Calculated properties

optB86b-vdW on r2SCAN geometries predicts that In solute in orthorhombic TiSi (Pnma) (chemical potentials bounded by the elemental phases or spontaneous vacancy formation, competing compounds not considered) (remark: the same calculation in r2SCAN missed its lab check) has an activation energy for Si-vacancy-mediated diffusion at equilibrium under Ti-rich conditions, referenced to the most stable site of 4.11 eV and an equilibrium activation energy Q for diffusion via Si vacancies in the Si-rich limit, measured from its lowest-energy site of 5.65 eV.